Computed values

an H atom in an interstitial position near the boundary between monoclinic ZrO2(001) and amorphous SiO2 (site in a-SiO2 at 1.5 Å from interface no. 1, bound to 1 O in the +1 state and to 1 Si in the -1 state) was studied in HISS (remark: one site in one model; a metastable level in HSE06; includes a wider rearrangement of the stack; the H stays a proton, with its electrons on the stack's own atoms; the same calculation in HSE06 missed its lab check), where its transition level above valence band of monoclinic ZrO2 (0/-1) equals 3.97 eV.